crystal	space group	theory	average La Bader charge [e]	average Pd Bader charge [e]	average In Bader charge [e]
orthorhombic La2Pd2In	Immm	r2SCAN	1.38	-1.10	-0.56